At the r2SCAN level, a dilute S solute in L12 ScAl3 in Pm-3m (remark: it replaces Al) shows a ΔH_sol at saturation of 3.11 eV and a ΔV of 1.2 Å³ per solute atom.

According to r2SCAN, an isolated As solute atom in Pt₃Si in Pnma (remark: it replaces Si) has a ΔH_sol at saturation of 0.47 eV and a ΔV of 4.0 Å³ per solute atom.

According to r2SCAN, an isolated Sn solute atom in fluorite-type CoSi₂ (remark: it replaces Si) has a ΔH_sol at saturation of 1.59 eV and a ΔV of 10.3 Å³ per solute atom.

According to r2SCAN, an isolated Cu solute atom in Ti₈ON₇ in Fm-3m (remark: it replaces Ti) has a ΔH_sol at saturation of 3.16 eV and a ΔV of -0.3 Å³ per solute atom.

At the r2SCAN level, an isolated Si solute atom in anti-ThCr2Si2-type Gd₂BiO₂ (remark: it replaces Bi) shows a ΔH_sol at saturation of 0.97 eV and a ΔV of -0.7 Å³ per solute atom.

According to r2SCAN, dilute boron replacing nitrogen in GaTi₃N₂ in P6₃/mmc has a ΔH_sol at saturation of 0.50 eV and a ΔV of 4.4 Å³ per solute atom.

According to r2SCAN, an isolated Al solute atom in CaLaCo₄B₄ in P4/mmm (remark: it replaces B) has a ΔH_sol at saturation of 1.26 eV and a ΔV of 7.1 Å³ per solute atom.

According to r2SCAN, dilute oxygen replacing carbon in Nb₂CS MAX phase has a ΔH_sol at saturation of 1.70 eV and a ΔV of 0.6 Å³ per solute atom.